Computed values

Calculations on a single gas-phase pair of neutral Ca and Rh atoms (most stable electronic state found, E = 0 for the dissociated atoms) with scalar-relativistic MP2 (remark: not checked against measurements) yield a V(r = 0.3 Å) of 6276.4 eV, a V(r = 0.35 Å) of 4250.1 eV, a V(r = 0.4 Å) of 2957.9 eV, a V(r = 0.45 Å) of 2129.6 eV, a V(r = 0.5 Å) of 1572.2 eV and a V(r = 0.6 Å) of 905.9 eV.
Calculations on a single gas-phase pair of neutral Cr and Mo atoms (most stable electronic state found, E = 0 for the dissociated atoms) with scalar-relativistic Hartree-Fock (remark: not checked against measurements) yield a V(r = 2 Å) of 2.549 eV.
With scalar-relativistic ωB97M-V, we obtain for a single gas-phase pair of neutral Si and Te atoms (most stable electronic state found, E = 0 for the dissociated atoms) (remark: not checked against measurements) a V(r = 2 Å) of -3.588 eV.
Calculations on a single gas-phase pair of neutral Cd and Hf atoms (most stable electronic state found, E = 0 for the dissociated atoms) with scalar-relativistic r2SCAN (remark: not checked against measurements) yield a V(r = 0.9 Å) of 405.1 eV and a V(r = 1 Å) of 251.0 eV.
With scalar-relativistic LDA, we obtain for the Na + Na system (two neutral atoms in free space) (most stable electronic state found, E = 0 for the dissociated atoms) (remark: not checked against measurements) a V(r = 2.4 Å) of -0.592 eV and a V(r = 2.6 Å) of -0.771 eV.
Calculations on an isolated pair of neutral P and V atoms (lowest electronic state found, relative to the separate atoms) with scalar-relativistic CCSD(T) (remark: not checked against measurements) yield a V(r = 1 Å) of 66.14 eV, a V(r = 1.2 Å) of 25.91 eV, a V(r = 1.3 Å) of 16.18 eV, a V(r = 1.4 Å) of 9.643 eV, a V(r = 1.5 Å) of 4.903 eV and a V(r = 1.6 Å) of 1.708 eV.
Calculations on an isolated pair of neutral Zr and Re atoms (lowest electronic state found, relative to the separate atoms) with scalar-relativistic MP2 (remark: not checked against measurements; lacks spin-orbit coupling, which matters here; far from CCSD(T), as second order isn't enough) yield a V(r = 1.4 Å) of 23.39 eV, a V(r = 1.5 Å) of 10.40 eV, a V(r = 1.6 Å) of 2.527 eV and a V(r = 1.8 Å) of -4.760 eV.
Calculations on an isolated pair of neutral B and Xe atoms (lowest electronic state found, relative to the separate atoms) with scalar-relativistic r2SCAN (remark: not checked against measurements) yield a V(r = 0.15 Å) of 8899.4 eV, a V(r = 0.2 Å) of 5201.8 eV, a V(r = 0.25 Å) of 3248.1 eV, a V(r = 0.3 Å) of 2145.0 eV, a V(r = 0.35 Å) of 1495.2 eV and a V(r = 0.4 Å) of 1087.4 eV.
With scalar-relativistic CCSD(T), we obtain for a single gas-phase pair of neutral C and Y atoms (most stable electronic state found, E = 0 for the dissociated atoms) (remark: not checked against measurements) a V(r = 0.4 Å) of 969.5 eV, a V(r = 0.45 Å) of 702.3 eV, a V(r = 0.5 Å) of 521.8 eV, a V(r = 0.6 Å) of 305.3 eV, a V(r = 0.7 Å) of 184.4 eV and a V(r = 0.8 Å) of 110.3 eV.
With scalar-relativistic MP2, we obtain for a single gas-phase pair of neutral Ar and Mo atoms (most stable electronic state found, E = 0 for the dissociated atoms) (remark: not checked against measurements) a V(r = 2.4 Å) of 0.811 eV, a V(r = 2.6 Å) of 0.432 eV, a V(r = 2.8 Å) of 0.233 eV, a V(r = 3 Å) of 0.122 eV, a V(r = 3.25 Å) of 0.047 eV and a V(r = 3.5 Å) of 0.009 eV.
Calculations on an isolated pair of neutral F and La atoms (lowest electronic state found, relative to the separate atoms) with scalar-relativistic LDA (remark: not checked against measurements; the basis may hold a barely bound electron too tightly) yield a V(r = 0.35 Å) of 2529.1 eV.
With scalar-relativistic CCSD(T), we obtain for a single gas-phase pair of neutral Co and Pt atoms (most stable electronic state found, E = 0 for the dissociated atoms) (remark: not checked against measurements) a V(r = 0.35 Å) of 7508.4 eV and a V(r = 0.9 Å) of 247.3 eV.
Calculations on an isolated pair of neutral Ge and Rh atoms (lowest electronic state found, relative to the separate atoms) with scalar-relativistic MP2 (remark: not checked against measurements; far from CCSD(T), as second order isn't enough) yield a V(r = 1.5 Å) of 8.820 eV, a V(r = 1.6 Å) of 2.962 eV, a V(r = 1.8 Å) of -2.999 eV and a V(r = 2 Å) of -5.221 eV.
With scalar-relativistic LDA, we obtain for an isolated pair of neutral Ga and I atoms (lowest electronic state found, relative to the separate atoms) (remark: not checked against measurements) a V(r = 0.7 Å) of 778.4 eV, a V(r = 0.8 Å) of 472.0 eV, a V(r = 0.9 Å) of 286.7 eV, a V(r = 1 Å) of 176.9 eV, a V(r = 1.1 Å) of 111.9 eV and a V(r = 1.2 Å) of 72.13 eV.
Calculations on a single gas-phase pair of neutral Mn and Mo atoms (most stable electronic state found, E = 0 for the dissociated atoms) with scalar-relativistic Hartree-Fock (remark: not checked against measurements) yield a V(r = 2 Å) of 3.546 eV and a V(r = 2.2 Å) of 1.973 eV.
With scalar-relativistic PBE0, we obtain for a single gas-phase pair of neutral Br and Ru atoms (most stable electronic state found, E = 0 for the dissociated atoms) (remark: not checked against measurements) a V(r = 0.7 Å) of 731.2 eV, a V(r = 0.8 Å) of 453.6 eV, a V(r = 0.9 Å) of 286.0 eV, a V(r = 1 Å) of 179.6 eV, a V(r = 1.1 Å) of 111.9 eV and a V(r = 1.2 Å) of 70.03 eV.
With scalar-relativistic CCSD(T), we obtain for the He + He system (two neutral atoms in free space) (most stable electronic state found, E = 0 for the dissociated atoms) (remark: the same calculation in r2SCAN missed its lab check on noble gases' repulsion below 80 eV) a V(r = 1.3 Å) of 1.155 eV, a V(r = 1.4 Å) of 0.755 eV, a V(r = 1.5 Å) of 0.491 eV, a V(r = 1.6 Å) of 0.316 eV, a V(r = 1.8 Å) of 0.128 eV and a V(r = 2 Å) of 0.049 eV.
With scalar-relativistic r2SCAN, we obtain for an isolated pair of neutral Al and As atoms (lowest electronic state found, relative to the separate atoms) (remark: not checked against measurements) a V(r = 1.1 Å) of 45.40 eV, a V(r = 1.2 Å) of 30.39 eV, a V(r = 1.3 Å) of 20.11 eV, a V(r = 1.4 Å) of 12.88 eV, a V(r = 1.5 Å) of 7.787 eV and a V(r = 1.6 Å) of 4.244 eV.
With scalar-relativistic MP2, we obtain for a single gas-phase pair of neutral H and Ar atoms (most stable electronic state found, E = 0 for the dissociated atoms) (remark: not checked against measurements) a V(r = 0.25 Å) of 313.5 eV, a V(r = 0.3 Å) of 224.4 eV, a V(r = 0.35 Å) of 165.1 eV, a V(r = 0.4 Å) of 122.9 eV, a V(r = 0.45 Å) of 92.10 eV and a V(r = 0.5 Å) of 69.34 eV.
With scalar-relativistic Hartree-Fock, we obtain for a single gas-phase pair of neutral C and As atoms (most stable electronic state found, E = 0 for the dissociated atoms) (remark: not checked against measurements) a V(r = 0.4 Å) of 818.1 eV, a V(r = 0.45 Å) of 581.4 eV, a V(r = 0.5 Å) of 421.9 eV, a V(r = 0.6 Å) of 237.0 eV, a V(r = 0.7 Å) of 143.0 eV and a V(r = 0.8 Å) of 89.85 eV.
With scalar-relativistic ωB97M-V, we obtain for a single gas-phase pair of neutral P and Sn atoms (most stable electronic state found, E = 0 for the dissociated atoms) (remark: not checked against measurements) a V(r = 1.2 Å) of 50.93 eV, a V(r = 1.3 Å) of 33.59 eV, a V(r = 1.4 Å) of 21.61 eV, a V(r = 1.5 Å) of 13.23 eV, a V(r = 1.6 Å) of 7.415 eV and a V(r = 1.8 Å) of 0.829 eV.
Calculations on a single gas-phase pair of neutral Na and Ni atoms (most stable electronic state found, E = 0 for the dissociated atoms) with scalar-relativistic CCSD(T) (remark: not checked against measurements) yield a V(r = 1.1 Å) of 28.56 eV, a V(r = 1.2 Å) of 17.40 eV, a V(r = 1.3 Å) of 10.75 eV, a V(r = 1.4 Å) of 6.725 eV, a V(r = 1.5 Å) of 4.210 eV and a V(r = 1.6 Å) of 2.565 eV.
Calculations on an isolated pair of neutral Zr and Hg atoms (lowest electronic state found, relative to the separate atoms) with scalar-relativistic ωB97M-V (remark: not checked against measurements) yield a V(r = 1.4 Å) of 50.17 eV, a V(r = 1.5 Å) of 34.28 eV, a V(r = 1.6 Å) of 23.54 eV, a V(r = 1.8 Å) of 11.19 eV, a V(r = 2 Å) of 5.209 eV and a V(r = 2.2 Å) of 2.281 eV.
With scalar-relativistic CCSD(T), we obtain for a single gas-phase pair of neutral S and Ga atoms (most stable electronic state found, E = 0 for the dissociated atoms) (remark: not checked against measurements) a V(r = 0.5 Å) of 972.6 eV, a V(r = 0.6 Å) of 540.3 eV, a V(r = 0.7 Å) of 301.9 eV, a V(r = 0.8 Å) of 178.0 eV, a V(r = 0.9 Å) of 110.6 eV and a V(r = 1 Å) of 70.96 eV.